DFT results

## Cs₄CrSiP₄ (C2/m, No. 12)
r2SCAN+rVV10 results
mass density: 3.78 g/cm3
crystal binding energy relative to isolated atoms: 3.16 eV per atom

## β-B2O3 (Cmc21)
r2SCAN results
mass density: 3.10 g/cm3
crystal binding energy relative to isolated atoms: 6.71 eV per atom
measured: density 3.11 g/cm³ (B2O3-II); B2O3 (phase not stated): cohesive energy 6.467 eV per atom (heats of formation)

## LiMn₂P₂ (I4/mmm, No. 139)
PBEsol results
mass density: 4.59 g/cm3
N(E_F): 0.57 per eV per atom

## Na₃Mn₂GeP (P4mm, No. 99)
PBE results
mass density: 3.44 g/cm3
formation energy with respect to competing phases: 173 meV per atom
crystal binding energy relative to isolated atoms: 2.70 eV per atom
N(E_F): 0.10 per eV per atom